SnGeSeTe in Pmc21
functional: HSEsol
theoretical band gap: 0.87 eV